Calculated properties

We ran HSE06 on Ta3InC (tantalum indium carbide) (Cmcm) and found that its theoretical bandgap is 0.00 eV.

We ran HSE06 on CaLaNi (Cmcm) and found that its theoretical bandgap is 0.00 eV.

We ran HSE06 on CsOsF6 (R-3m) and found that its theoretical bandgap is 3.71 eV.

When the Fe-Pt-Ni compound FePt2Ni (P4/mmm) (ε_biax = +1% in the (001) plane, all other strains zero) is calculated with HSE06, the theoretical bandgap is 0.00 eV.

When FeCuN (iron copper nitride) (P4/nmm) (under 4 GPa) is calculated with HSE06, the theoretical bandgap is 0.00 eV.

We ran TASK on NiPtO3 (nickel platinum oxide) (R-3) and found that its theoretical bandgap is 1.86 eV.

When MgZnHfTiN4 (P2/m) (ε_biax = +2.4% in the (001) plane, all other strains zero) is calculated with B1WC, the theoretical bandgap is 1.83 eV.

When In3Al2N4Sb (R3m) is calculated with HSE03, the theoretical bandgap is 0.00 eV.

We ran HSE06 on MgPb5SSe5 (P2/m) (+4.5% equibiaxial strain in (001)) and found that its theoretical bandgap is 0.68 eV.

We ran HSE06 on Mo3N2 (molybdenum nitride) (R-3c) and found that its theoretical bandgap is 0.00 eV.

When CaCd2ZnTe4 (calcium cadmium zinc telluride) (R3m) is calculated with HSE06, the theoretical bandgap is 1.61 eV.

We ran DD-RSH-CAM+SOC on SrBi2O6 (P-31m) (+4.5% biaxial strain in the (10-10) plane) and found that its theoretical bandgap is 4.03 eV. Experimentally, unstrained SrBi2O6 (P-31m) has an optical gap of 2.0 eV (diffuse reflectance).

We ran HSE06 on cubic CaSiO3 perovskite (Pm-3m) (under uniaxial strain of +1% in the [001] direction) and found that its theoretical bandgap is 5.80 eV.

We ran M06-HF on wurtzite MgTe (+3% shear, axes [11-20] and [0001]) and found that its theoretical bandgap is 7.45 eV. In experiments on unstrained MgTe (β, wurtzite, P63mc), the band gap is 3.49 eV (direct).

When TaSi5C4Ge2 (P3m1) is calculated with HSE06, the theoretical bandgap is 0.00 eV.

We ran HSE06 on SrMo2Ge2C (P4/mmm) and found that its theoretical bandgap is 0.00 eV.

When KSrAs (potassium strontium arsenide) (F-43m) is calculated with LDA, the theoretical bandgap is 1.00 eV.

When InGa7Se6S2 (P3m1) (at 0.5 GPa) is calculated with optB86b-vdW, the theoretical bandgap is 0.83 eV.

When BaCaBiTaO6 (Cm) (at the lattice parameters of BaSrBiTaO6) is calculated with evGW0@PBEsol, the theoretical bandgap is 3.95 eV.

When Ge2ZrTiO8 (Cmm2) (on the lattice of Hf2ZrTiO8) is calculated with HSE06, the theoretical bandgap is 3.26 eV.

When AlNbO4 (aluminum niobium oxide) (Pnc2) is calculated with GW (G0W0 from HSE06), the theoretical bandgap is 5.44 eV.

We ran WC on MoPtAl2 (P4/mmm) (-3% biaxial strain in the (001) plane, other dimensions held) and found that its theoretical bandgap is 0.00 eV.

When KRhSSe (R3m) is calculated with PBEsol+DMFT, the theoretical bandgap is 1.36 eV.

When YRuZn2 (I4/mmm) is calculated with HSEsol, the theoretical bandgap is 0.00 eV.